[r²SCAN] Ru (#194), ordered alloy with Ti on 1 of 16 Ru sites, neutral Ru15Ti supercell, space group P-6m2, uniaxial tension along [0001], all other stress components relaxed (remark: run without spin, though a magnetic state lies lower at the highest stress): transverse strain along [2-1-10] at 1% tensile strain = -0.2 %, transverse strain along [2-1-10] at 2.5% tensile strain = -0.6 %, transverse strain along [2-1-10] at 5% tensile strain = -1.0 %, transverse strain along [2-1-10] at 7.5% tensile strain = -1.5 %, transverse strain along [2-1-10] at 10% tensile strain = -1.9 %, transverse strain along [2-1-10] at 12.5% tensile strain = -2.3 %
[r²SCAN] Al3 Ta1 (#139), D0₂₂, compression along [001] with every stress except the axial one relaxed: transverse strain ε_[100] under an applied compressive strain of 12% = 3.5 %, transverse strain ε_[100] under an applied compressive strain of 14% = 4.7 %, transverse strain ε_[100] under an applied compressive strain of 15% = 5.4 %, transverse strain ε_[100] under an applied compressive strain of 16% = 6.2 %